| crystal | system | functional | remark | result |
|---|---|---|---|---|
| Mo(110)/a-Al₂O₃/Mo(110) stack with 6.2 extra O atoms per nm² | O atom (bonded to 3 Al at 1.73 to 1.90 Å; bonded to the added Al; 2.8 Å into the amorphous Al2O3 from the electrode's outer plane) at Al on Mo's site (1.0 Å outside the electrode's outer plane) in a stack | LAK ΔSCF on r2SCAN geometries | atoms' shifts narrowly missed their lab check; one small model of the interface; the stack has a lower, rebuilt form; the shift's zero is unsure by a few tenths of an eV | O 1s core-level shift relative to the mean binding energy 3 to 5.5 Å from the metal in defect-free amorphous Al₂O₃ -0.42 eV |
| alpha-Al₂O₃ | Zr–Ga defect pair (Zr_Al–Ga_Al), charge +1, atom: O with 2 Al at 1.87 to 1.88 Å, 1 Ga at 2.10 Å and 1 Zr at 2.14 Å, 2.1 Å from the defect | PBEsol ΔSCF on r2SCAN geometries | such values missed their lab check | O 1s binding energy shift with respect to the pristine bulk 0.25 eV |
| In-Ga-Zn oxide (amorphous, 3:1:1 metal atomic ratio) | O atom (of a hydroxyl; neighbours Ga at 1.92 Å (which has 6 O), Zn at 2.03 Å (5 O), In at 2.59 Å (6 O); H at 0.984 Å; 0.98 Å from the defect) at interstitial H (charge +1; as a hydroxyl; nearest metals Ga at 2.4 Å, Zn at 2.4 Å, Zn at 2.7 Å, In at 3.0 Å and In at 3.2 Å) | LAK ΔSCF on r2SCAN geometries | a learned potential made the glass; without the cell's charged background, about 0.2 eV higher per unit of positive charge | XPS chemical shift ΔEb of the O 1s level relative to its mean in the defect-free film 1.56 eV |
| amorphous ZrO2 on amorphous Al2O3 | O atom (bonded to 2 Zr at 1.98 to 2.03 Å with an angle of 139°; 5.3 Å from the defect's centre; 5.2 Å into the amorphous ZrO2 from the other interface) at an O vacancy (charge +1; spin moment 1 μB; 1.8 Å into the amorphous ZrO2 from the interface) in a stack | HSE06 ΔSCF | atoms' shifts narrowly missed their lab check; one small model of the interface; the mean of any spin-split line | O 1s core-level shift with respect to the mean binding energy in the interior of a-ZrO₂ without the defect -0.20 eV |
| a-HfO₂/a-InGaZn₄O₇ stack | O atom (bonded to 1 H at 0.97 Å and 2 Hf at 2.13 to 2.18 Å; bonded to the added H; 4.4 Å into the amorphous HfO2 from the interface) at an O vacancy with added H (charge +3; 5.1 Å into the amorphous HfO2 from the interface) in a stack | HSE06 ΔSCF | atoms' shifts narrowly missed their lab check; one small model of the interface; includes a wider rearrangement of the stack; atoms move off their sites; the passivant doesn't stay bonded at the defect; the defect has rebonded away from its first site | O 1s core-level shift with respect to the mean binding energy in the interior of a-HfO₂ without the defect 2.22 eV |
| amorphous SiO2 between TiN(001) electrodes with 1.7 more O per nm² | O atom (bonded to 2 Si at 1.62 to 1.65 Å with an angle of 127°; 2.8 Å from the defect's centre; 4.3 Å into the amorphous SiO2 from the electrode's outer plane) at N on O's site (1.9 Å into the amorphous SiO2 from the electrode's outer plane) in a stack | LAK ΔSCF on r2SCAN geometries | atoms' shifts narrowly missed their lab check; one small model of the interface | XPS binding-energy shift of O 1s from the same atom's defect-free value -0.53 eV |
| SiO2 on Si(001) (model 3) | O atom (bonded to 2 Si at 1.64 Å with an angle of 129°; 2.5 Å from the defect's centre; 1.8 Å into the Si from the interface) at a regular Si-Si bond with added NH (charge 0; 1.2 Å into the Si from the interface) in a stack | r2SCAN ΔSCF on HSE06 geometries | atoms' shifts narrowly missed their lab check; one small model of the interface | XPS binding-energy shift of O 1s from the same atom's defect-free value 0.13 eV |
| indium gallium oxide (amorphous, 1 In per 2 Ga) | O atom (neighbours Ga at 1.82 Å (which has 4 O), Ga at 1.84 Å (4 O); 3.78 Å from the defect) at an O vacancy (charge 0; the missing O was bonded to 2 In and 1 Ga; nearest metals In at 1.6 Å, Ga at 1.8 Å, In at 2.7 Å, Ga at 3.0 Å and Ga at 3.3 Å) | HSE06 ΔSCF on r2SCAN geometries | not checked against measurements; a learned potential made the glass | XPS chemical shift ΔEb of the O 1s level relative to its mean in the defect-free film -0.23 eV |
| a-Al₂O₃/a-InGaZn₄O₇ stack | O atom (bonded to 2 Al at 1.77 to 1.79 Å and 1 In at 2.09 Å; bonded to the added In; 0.1 Å into the amorphous Al2O3 from the interface) at In on Al's site (charge 0; 0.9 Å into the amorphous Al2O3 from the interface) in a stack | PBEsol ΔSCF on HSE06 geometries | atoms' shifts narrowly missed their lab check; one small model of the interface | XPS binding-energy shift of O 1s from the same atom's defect-free value -0.42 eV; initial-state term of ΔEB(O 1s) relative to the same atom in the defect-free model -0.13 eV; final-state contribution to the O 1s core-level shift relative to the same atom without the defect -0.29 eV |
| gallium zinc oxide (amorphous, 5 Ga per 1 Zn) | hydroxyl's O at interstitial H (charge -1; with two electrons trapped on metals) | r2SCAN ΔSCF | a learned potential made the glass; without the cell's charged background, about 0.2 eV higher per unit of positive charge; some sites may ionize in a larger cell; some sites aren't minima in HSE06; most sites include a lasting rearrangement of the glass | O 1s core-level shift (CLS) averaged over 36 sites and referenced to the mean O binding energy in the defect-free film 0.78 eV; O 1s BE shift vs. the defect-free film's O mean (lowest of 36 sites) -0.14 eV; O 1s binding energy minus its mean over O atoms in the defect-free film, highest of 36 sites 1.69 eV; site-averaged O 1s CLS in 2-fold gallium coordination (20 sites, site BE minus mean O BE in the defect-free film) 0.84 eV; chemical shift of the O 1s binding energy with respect to its average in the defect-free film, averaged over the 6 O atoms bound to 2 Ga and 1 Zn 0.66 eV; chemical shift of the O 1s binding energy with respect to its average in the defect-free film, averaged over the 7 O atoms bound to 1 Ga and 1 Zn 0.55 eV |
| indium gallium oxide (amorphous, 1 In per 1 Ga) | O atom (neighbours Ga at 1.92 Å (which has 6 O), In at 2.03 Å (4 O), In at 2.20 Å (6 O); 3.03 Å from the defect) at an O vacancy (charge 0; the missing O was bonded to 1 In and 2 Ga; nearest metals In at 1.3 Å, Ga at 1.6 Å, In at 3.5 Å, Ga at 3.5 Å and Ga at 3.5 Å) | LAK ΔSCF on r2SCAN geometries | not checked against measurements; a learned potential made the glass; includes a lasting rearrangement of the glass | XPS chemical shift ΔEb of the O 1s level relative to its mean in the defect-free film -0.44 eV |
| indium gallium oxide (amorphous, 3 In per 1 Ga) | O atom (neighbours Ga at 1.88 Å (which has 4 O), In at 2.09 Å (5 O), In at 2.15 Å (5 O); 2.45 Å from the defect) at an O vacancy holding one H (charge +1; as H on metal; the missing O was bonded to 3 In and 1 Ga; nearest metals Ga at 1.8 Å, In at 2.2 Å, In at 2.3 Å, In at 2.8 Å and Ga at 3.4 Å) | r2SCAN ΔSCF | not checked against measurements; a learned potential made the glass; without the cell's charged background, about 0.2 eV higher per unit of positive charge | XPS chemical shift ΔEb of the O 1s level relative to its mean in the defect-free film 0.57 eV |
| amorphous In-Ga-Zn oxide (In:Ga:Zn = 2:3:1) | O atom (neighbours Ga at 1.86 Å (which has 4 O), Ga at 1.93 Å (5 O), In at 2.24 Å (6 O); 2.55 Å from the defect) at interstitial H (charge -1; as H on metal; nearest metals Ga at 1.7 Å, Zn at 1.7 Å, Ga at 2.5 Å, In at 3.5 Å and In at 3.6 Å) | LAK ΔSCF on r2SCAN geometries | not checked against measurements; a learned potential made the glass; usually not the lowest form at this charge; includes a lasting rearrangement of the glass; without the cell's charged background, about 0.2 eV higher per unit of positive charge | XPS chemical shift ΔEb of the O 1s level relative to its mean in the defect-free film -0.22 eV |
| slab of orthorhombic Hf₀.₅Zr₀.₅O₂ between the (001) faces of two tungsten electrodes | O atom (bonded to 1 Hf at 2.04 Å and 2 Zr at 2.15 to 2.16 Å; 3.3 Å from the defect's centre; 3.6 Å into the orthorhombic Hf0.5Zr0.5O2 from the electrode's outer plane that the polarization points towards) at an O vacancy (2.0 Å into the orthorhombic Hf0.5Zr0.5O2 from the electrode's outer plane that the polarization points towards) in a stack | LAK ΔSCF on r2SCAN geometries | atoms' shifts narrowly missed their lab check; one small model of the interface | XPS binding-energy shift of O 1s from the same atom's defect-free value -0.42 eV |
| pristine β-Si₃N₄(0001) | O atom (in CHO; bonded to C, and to Si of the surface) of reacted HCOOH (split into OH (on Si) and CHO (on N and Si)), adsorbed at a surface density of 0.67 × 10¹⁴ per cm² | HSE06 ΔSCF on r2SCAN+rVV10 geometries | not checked against measurements; the surface is metastable, as it has a lower form; other products may be lower; less sure, as electrons probably drifted into a level that the hole pulls down | O 1s core-electron binding energy shift (ΔCEBE) relative to O bound to C in an isolated HCOOH molecule 0.20 eV |
| amorphous In-Ga-Zn oxide (In:Ga:Zn = 5:1:3) | O atom (neighbours In at 2.08 Å (which has 5 O), In at 2.09 Å (5 O), Zn at 2.13 Å (3 O), In at 2.45 Å (6 O); 3.12 Å from the defect) at an O vacancy holding two H (charge 0; as two H on metals; the missing O was bonded to 2 In and 2 Zn; nearest metals In at 2.1 Å, Zn at 2.3 Å, In at 2.4 Å, Zn at 2.6 Å and Zn at 3.7 Å) | HSE06 ΔSCF on r2SCAN geometries | not checked against measurements; a learned potential made the glass | XPS chemical shift ΔEb of the O 1s level relative to its mean in the defect-free film 0.27 eV |